Task: estimate the r2SCAN+rVV10 result for the etch step (*N)2(*NH)Zr(NH2) + HF(g) + H2O(g) → (*N)2(*NH)ZrF + H2O(g) + NH3(g) (HF replacing NH2, with H2O as the proton's relay; Zr in place of the reacting Si atom; the site also has a dative bond to *NH) on β-Si₃N₄(0001) with NH₂ and NH coverages of 6.0 and 6.0 nm⁻² (periodic slab with a lateral area of 1.50 nm²) (remark: the saddle covers only a later part of the step; the saddle may be that of another motion).
Answer: Zr-F distance at the transition state (a bond that the reaction forms) 2.04 Å, O-H distance at the transition state (a bond that the reaction forms) 0.98 Å, N-H distance at the transition state (a bond that the reaction forms) 1.02 Å, fluorine–hydrogen separation in the transition state for the bond that breaks 1.72 Å, oxygen–hydrogen separation in the transition state for the bond that breaks 2.51 Å and zirconium–nitrogen separation in the transition state for the bond that breaks 3.56 Å